DFT results

three-step thermal ALD of PtSi (Pt(CH2CHCH2)2/SiH4/H2) on the Si termination of PtSi(011) (axis convention b < a < c), doses: 10 Pa for 2 s then 100 Pa for 10 s then 100 Pa for 10 s, with 5 s purges
functional: a mean-field microkinetic model on r2SCAN+rVV10//rev-vdW-DF2 (worse than guessing on published processes)
remark: this model missed its lab check; growth from the precursor alone may be false; the model has no sink for the precursor's carbon, so any that stays limits growth; saturation is unsure, as dense layers rebuild the surface; no growth of PtSi; that may be false, as this functional puts deposition too far uphill
net growth per cycle (GPC) of Pt at 100 °C: 0.00 atoms/nm²
net growth per cycle (GPC) of Si at 100 °C: 0.00 atoms/nm²